Calculations on the scission by HF(aq) with H₃PO₄(aq) of the Si–N bond in the Si(NH₂)F₂-NHSiH₃ cluster model of SiN_x (associative route in 1 M pre-associated etchant with 3 extra explicit solvent waters) with PBE0-D3(BJ)/SMD//B3LYP-D4 (remark: this method missed its lab check; probably overstates the barrier, as another protonated group would leave first; ωB97M-V's Si-N barriers are far below those from measured etch rates) yield a Gibbs free energy barrier at 25 °C (largest rise from the reactants or any preceding minimum) of 82.3 kJ mol⁻¹ and a lg(k/s⁻¹) per bond from Eyring theory at 25 °C and c(preassociated etchant) = 1 mol/L of -1.6.
Calculations on the aqueous oxidation of the Si-H bond of Si(OSiH3)2(SiH3)-H (a cluster model of silicon's native oxide) by ClO⁻ (3 further explicit waters, etchant at 1 mol/L, multistep oxidation) with r²SCAN-D4/SMD//B3LYP-D4 (remark: this method missed its lab check; only the oxidant's O transfer was searched, and its Cl transfer may be much faster) yield a Gibbs free energy barrier at 25 °C (largest rise from the reactants or any preceding minimum) of 33.8 kJ mol⁻¹ and a log₁₀(k_TST/s⁻¹) per bond (25 °C, [etchant] = 1 M) of 6.9.
Calculations on H₂F₃⁻-induced Si–O scission of Si(NH₂)₂(OH)-OSiH₃ (SiON cluster model) in water (microsolvated by 3 extra waters, 1 mol/L etchant, associative route, not the most favorable path found) with ωB97M-V/C-PCM//B3LYP-D4 (remark: this method missed its lab check) yield a Gibbs free energy barrier at 25 °C (largest rise from the reactants or any preceding minimum) of 102.0 kJ mol⁻¹.
With ωB97M-V/C-PCM//B3LYP-D4, we obtain for the aqueous cleavage of the Si-N bond of Si(OH)2F-NHSiH3 (a cluster model of silicon nitride) by HF2⁻ with NH4⁺ (3 further explicit waters, etchant at 1 mol/L, its parts already together, associative path) (remark: this method missed its lab check; ωB97M-V's Si-N barriers are far below those from measured etch rates) a Gibbs free energy barrier at 25 °C (largest rise from the reactants or any preceding minimum) of 51.4 kJ mol⁻¹ and a lg(k/s⁻¹) per bond from Eyring theory at 25 °C and c(preassociated etchant) = 1 mol/L of 3.8.
With ωB97M-V/C-PCM//B3LYP-D4, we obtain for HF-induced Sc–O bond scission in Sc(OH)₂(H₂O)-OSi(OH)₃ (a cluster representing scandium silicate) in water (3 additional explicit waters, etchant concentration 1 mol L⁻¹, via initial coordination of the entering ligand to the metal, not the lowest route located) (remark: this method missed its lab check; the metal has fewer neighbors than in many solids, so may react far more easily than its film; the metal may hold too few waters; ωB97M-V's barriers on metals are below measured ones; forms with a further bridge, which can be much lower, were left out) a Gibbs free energy barrier at 25 °C (largest rise from the reactants or any preceding minimum) of 61.0 kJ mol⁻¹.
With r²SCAN-D4/SMD//B3LYP-D4, we obtain for F⁻-induced Ge–O bond scission in the GeO₂ model cluster Ge(OGeH₃)₂(OH)-OGeH₃ in water (microsolvated by 3 extra waters, 1 mol/L etchant, associative route, not the most favorable path found) (remark: this method missed its lab check) a Gibbs free energy barrier at 25 °C (largest rise from the reactants or any preceding minimum) of 62.7 kJ mol⁻¹.
Calculations on Ge–N bond scission by HCl(aq) in the GeF₃-NH₂ cluster model of an oxidized Ge nitride surface (associative alternative to the most favorable pathway found, 1 M etchant as a preformed complex, 3 added explicit waters) with LC-ωPBE-D3(BJ)/SMD//B3LYP-D4 (remark: this method missed its lab check) yield a Gibbs free energy barrier at 25 °C (largest rise from the reactants or any preceding minimum) of 87.7 kJ mol⁻¹.
With ωB97M-V/SMD//B3LYP-D4, we obtain for the aqueous cleavage of the Si-Si bond of SiHF-Si on an edge of a ten-atom cage cut from silicon and capped with H, as on a (100) face (a cluster model of silicon) by acid hydrolysis with H3O⁺ (3 additional explicit water molecules, 1 M etchant, associative mechanism, second alternative to the lowest pathway found) (remark: this method missed its lab check; rough, as a constrained structure stands in for a saddle; probably too high, as the hydronium must stay beside the bond) a Gibbs free energy barrier at 25 °C (largest rise from the reactants or any preceding minimum) of 153.6 kJ mol⁻¹.
With LC-ωPBE-D3(BJ)/SMD//B3LYP-D4, we obtain for the reaction of the OH⁻ anion with GeH₂(SiH₃)–SiH₃ (model compound for SiGe) that cleaves the Ge–Si linkage in water (microsolvated by 6 additional H2O, c(etchant) = 1 mol/L, direct path without an adduct) (remark: this method missed its lab check; ωB97M-V's barriers for Ge and SiGe are far above those from measured etch rates) a Gibbs free energy barrier at 25 °C (largest rise from the reactants or any preceding minimum) of 130.5 kJ mol⁻¹ and a log₁₀(k_TST/s⁻¹) per bond (25 °C, [etchant] = 1 M) of -10.1.
Calculations on the cleavage of the Si–Si bond in the Si cluster model SiF₃-SiH₂F by HF in water (microsolvated by 3 extra waters, 1 mol/L etchant, associative route, not the most favorable path found) with LC-ωPBE-D3(BJ)/SMD//B3LYP-D4 (remark: this method missed its lab check) yield a Gibbs free energy barrier at 25 °C (largest rise from the reactants or any preceding minimum) of 121.1 kJ mol⁻¹.
With PBE0-D3(BJ)/SMD//B3LYP-D4, we obtain for the aqueous oxidation of the Si-H bond of Si(OH)-H on an edge of a ten-atom cage cut from silicon and capped with H, as on a (100) face (a cluster model of silicon) by H2O2 with NH3 (3 further explicit waters, etchant at 1 mol/L, its parts already together, multistep oxidation) (remark: this method missed its lab check) a Gibbs free energy barrier at 25 °C (largest rise from the reactants or any preceding minimum) of 66.1 kJ mol⁻¹ and a lg(k/s⁻¹) per bond from Eyring theory at 25 °C and c(preassociated etchant) = 1 mol/L of 1.2.
Calculations on the Ge–Ge bond-breaking reaction between water and GeH(GeH₃)(OH)-GeH₃ (a cluster representing germanium) under aqueous conditions with H₃PO₄ as the assisting species (3 additional explicit water molecules, 1 M etchant, direct pathway without an adduct, not the lowest path found) with PBE0-D3(BJ)/SMD//B3LYP-D4 (remark: this method missed its lab check; the vibrations don't confirm a saddle; ωB97M-V's barriers for Ge and SiGe are far above those from measured etch rates) yield a Gibbs free energy barrier at 25 °C (largest rise from the reactants or any preceding minimum) of 147.9 kJ mol⁻¹.
With PBE0-D3(BJ)/SMD//B3LYP-D4, we obtain for the reaction of the OH⁻ anion with In(OH)₂(H₂O)–PH₂ (model compound for InP) that cleaves the In–P linkage in water (reactants plus 3 explicit H2O, etchant conc. 1 M, hydrolysis route) (remark: this method missed its lab check; the metal has fewer neighbors than in many solids, so may react far more easily than its film; the metal may hold too few waters; ωB97M-V's barriers on metals are below measured ones) a Gibbs free energy barrier at 25 °C (largest rise from the reactants or any preceding minimum) of 111.6 kJ mol⁻¹ and a log₁₀(k_TST/s⁻¹) per bond (25 °C, [etchant] = 1 M) of -6.8.
Calculations on SiH(SiH₃)F-SiH₃ + CH3CO3H + HF in water, oxidation at the Si-Si bond (cluster model of silicon) (extra explicit H2O: 3, etchant: 1 M and preassociated, oxidation: multistep) with PBE0-D3(BJ)/SMD//B3LYP-D4 (remark: this method missed its lab check) yield a Gibbs free energy barrier at 25 °C (largest rise from the reactants or any preceding minimum) of 67.5 kJ mol⁻¹ and a lg(k/s⁻¹) per bond from Eyring theory at 25 °C and c(preassociated etchant) = 1 mol/L of 1.0.
Calculations on the aqueous-phase reaction of H₂O₂ with the titanium silicate model cluster TiF₃–OSi(OH)₃ that breaks the Ti–O bond but preserves the O–O bond (3 additional explicit waters, etchant concentration 1 mol L⁻¹, via initial coordination of the entering ligand to the metal, not the lowest route located) with ωB97M-V/SMD//B3LYP-D4 (remark: this method missed its lab check; the metal has fewer neighbors than in many solids, so may react far more easily than its film; the metal may hold too few waters; ωB97M-V's barriers on metals are below measured ones; forms with a further bridge, which can be much lower, were left out) yield a Gibbs free energy barrier at 25 °C (largest rise from the reactants or any preceding minimum) of 33.8 kJ mol⁻¹.
With ωB97M-V/C-PCM//B3LYP-D4, we obtain for the aqueous cleavage of the Si-C bond of Si(OH)-CH2 at a corner of the cage Si4(CH2)6, whose other corners bear H (a cluster model of SiC) by water (3 further explicit waters, in pure water, a second alternative to the lowest path found, direct path with no adduct) (remark: this method missed its lab check) a Gibbs free energy barrier at 25 °C (largest rise from the reactants or any preceding minimum) of 228.6 kJ mol⁻¹.